Calculated properties

* PdSr (Cmcm), holes in the valence band: r2SCAN with spin–orbit coupling (remark: The undoped crystal's own electrons and holes change the coefficient by 10 μV/K or more up to 10²¹ per cm³ at 300 K, up to 10²¹ at 600 K and up to 10²¹ at 900 K, and the second set's often at heavier doping and lower temperature too. Those values, of which some even have their sign reversed, hang on the overlap, and on giving electrons and holes the same relaxation time) Seebeck coefficient at 300 K (doping 1e+18 per cm³) -2 μV/K, Seebeck coefficient at 300 K (doping 1e+19 per cm³) -2 μV/K, Seebeck coefficient at 300 K (doping 1e+20 per cm³) 6 μV/K, Seebeck coefficient at 300 K (doping 1e+21 per cm³) 33 μV/K
* In$_2$CdGeN$_4$ (I-42m), holes in the valence band: r2SCAN with spin–orbit coupling (remark: The undoped crystal's own electrons and holes change the coefficient by 10 μV/K or more up to 10¹⁹ per cm³ at 600 K and up to 10²⁰ at 900 K, and the second set's often at heavier doping and lower temperature too. Those values, of which some even have their sign reversed, hang on the gap, and on giving electrons and holes the same relaxation time. r2SCAN usually makes a gap too narrow. HSE06 gives these bands a gap of 1.16 eV) Seebeck coefficient at 300 K (doping 1e+18 per cm³) 626 μV/K, Seebeck coefficient at 300 K (doping 1e+19 per cm³) 434 μV/K, Seebeck coefficient at 300 K (doping 1e+20 per cm³) 274 μV/K, Seebeck coefficient at 300 K (doping 1e+21 per cm³) 143 μV/K
* calcium pentafluoroaluminate (P2$_1$/c), holes in the valence band: HSE06 with spin–orbit coupling (remark: The holes are so heavy that they may hop rather than move in bands, which the calculation assumes) Seebeck coefficient at 300 K (doping 1e+18 per cm³) 800 μV/K, Seebeck coefficient at 300 K (doping 1e+19 per cm³) 601 μV/K, Seebeck coefficient at 300 K (doping 1e+20 per cm³) 404 μV/K, Seebeck coefficient at 300 K (doping 1e+21 per cm³) 211 μV/K
* InAgGeTe$_4$ (I-4), holes in the valence band: r2SCAN with spin–orbit coupling (remark: The undoped crystal's own electrons and holes change the coefficient by 10 μV/K or more up to 10¹⁸ per cm³ at 900 K, and the second set's often at heavier doping and lower temperature too. Those values hang on the gap, and on giving electrons and holes the same relaxation time. r2SCAN usually makes a gap too narrow. HSE06 gives these bands a gap of 1.10 eV) Seebeck coefficient at 300 K (doping 1e+18 per cm³) 431 μV/K, Seebeck coefficient at 300 K (doping 1e+19 per cm³) 250 μV/K, Seebeck coefficient at 300 K (doping 1e+20 per cm³) 107 μV/K, Seebeck coefficient at 300 K (doping 1e+21 per cm³) 38 μV/K
* YBa$_2$O$_3$F (P4/nmm), holes in the valence band: HSE06 with spin–orbit coupling Seebeck coefficient at 300 K (doping 1e+18 per cm³) 603 μV/K, Seebeck coefficient at 300 K (doping 1e+19 per cm³) 407 μV/K, Seebeck coefficient at 300 K (doping 1e+20 per cm³) 224 μV/K, Seebeck coefficient at 300 K (doping 1e+21 per cm³) 122 μV/K
* BiAs2S4 (P1), holes: HSE06 with spin–orbit coupling Seebeck coefficient at 300 K (doping 1e+18 per cm³) 532 μV/K, Seebeck coefficient at 300 K (doping 1e+19 per cm³) 338 μV/K, Seebeck coefficient at 300 K (doping 1e+20 per cm³) 169 μV/K, Seebeck coefficient at 300 K (doping 1e+21 per cm³) 59 μV/K
* ErLiGe (P-62m), CB electrons: r2SCAN with spin–orbit coupling (remark: The undoped crystal's own electrons and holes change the coefficient by 10 μV/K or more up to 10²⁰ per cm³ at 300 K, up to 10²⁰ at 600 K and up to 10²⁰ at 900 K, and the second set's often at heavier doping and lower temperature too. Those values hang on the overlap, and on giving electrons and holes the same relaxation time. r2SCAN can close a real gap. In the DFT code and without spin-orbit coupling, HSE06 gives these bands no gap) Seebeck coefficient at 300 K (doping 1e+18 per cm³) -34 μV/K, Seebeck coefficient at 300 K (doping 1e+19 per cm³) -37 μV/K, Seebeck coefficient at 300 K (doping 1e+20 per cm³) -44 μV/K, Seebeck coefficient at 300 K (doping 1e+21 per cm³) -15 μV/K
* ordered MgTe$_{0.5}$S$_{0.5}$ (I-42d), holes in the valence band: HSE06 with spin–orbit coupling Seebeck coefficient at 300 K (doping 1e+18 per cm³) 633 μV/K, Seebeck coefficient at 300 K (doping 1e+19 per cm³) 437 μV/K, Seebeck coefficient at 300 K (doping 1e+20 per cm³) 257 μV/K, Seebeck coefficient at 300 K (doping 1e+21 per cm³) 126 μV/K
* GaAuHf (P-6m2), CB electrons: HSE06 with spin–orbit coupling Seebeck coefficient at 300 K (doping 1e+18 per cm³) -14 μV/K, Seebeck coefficient at 300 K (doping 1e+19 per cm³) -14 μV/K, Seebeck coefficient at 300 K (doping 1e+20 per cm³) -15 μV/K, Seebeck coefficient at 300 K (doping 1e+21 per cm³) -13 μV/K
* ordered ZnSnAs$_{0.5}$P$_{1.5}$ (C2), holes in the valence band: HSE06 with spin–orbit coupling Seebeck coefficient at 300 K (doping 1e+18 per cm³) 443 μV/K, Seebeck coefficient at 300 K (doping 1e+19 per cm³) 260 μV/K, Seebeck coefficient at 300 K (doping 1e+20 per cm³) 122 μV/K, Seebeck coefficient at 300 K (doping 1e+21 per cm³) 37 μV/K
* Ba2La(CO3)3F (P21/m), holes: r2SCAN with spin–orbit coupling Seebeck coefficient at 300 K (doping 1e+18 per cm³) 610 μV/K, Seebeck coefficient at 300 K (doping 1e+19 per cm³) 412 μV/K, Seebeck coefficient at 300 K (doping 1e+20 per cm³) 214 μV/K, Seebeck coefficient at 300 K (doping 1e+21 per cm³) 42 μV/K
* Ba2MgAsP (Cmc21), electrons: HSE06 with spin–orbit coupling Seebeck coefficient at 300 K (doping 1e+18 per cm³) -409 μV/K, Seebeck coefficient at 300 K (doping 1e+19 per cm³) -218 μV/K, Seebeck coefficient at 300 K (doping 1e+20 per cm³) -70 μV/K, Seebeck coefficient at 300 K (doping 1e+21 per cm³) -33 μV/K
* MgAgAs-type NiErSb, CB electrons: r2SCAN with spin–orbit coupling (remark: The undoped crystal's own electrons and holes change the coefficient by 10 μV/K or more up to 10¹⁹ per cm³ at 600 K and up to 10²⁰ at 900 K, and the second set's often at heavier doping and lower temperature too. Those values, of which some even have their sign reversed, hang on the gap, and on giving electrons and holes the same relaxation time. In the DFT code and without spin-orbit coupling, HSE06 gives these bands a gap of 0.42 eV) Seebeck coefficient at 300 K (doping 1e+18 per cm³) -607 μV/K, Seebeck coefficient at 300 K (doping 1e+19 per cm³) -412 μV/K, Seebeck coefficient at 300 K (doping 1e+20 per cm³) -218 μV/K, Seebeck coefficient at 300 K (doping 1e+21 per cm³) -61 μV/K
* BeTe (F-43m), holes: HSE06 with spin–orbit coupling Seebeck coefficient at 300 K (doping 1e+18 per cm³) 435 μV/K, Seebeck coefficient at 300 K (doping 1e+19 per cm³) 242 μV/K, Seebeck coefficient at 300 K (doping 1e+20 per cm³) 88 μV/K, Seebeck coefficient at 300 K (doping 1e+21 per cm³) 26 μV/K
* Ga$_3$ZnON$_3$ (P1), holes in the valence band: HSE06 with spin–orbit coupling Seebeck coefficient at 300 K (doping 1e+18 per cm³) 607 μV/K, Seebeck coefficient at 300 K (doping 1e+19 per cm³) 410 μV/K, Seebeck coefficient at 300 K (doping 1e+20 per cm³) 225 μV/K, Seebeck coefficient at 300 K (doping 1e+21 per cm³) 86 μV/K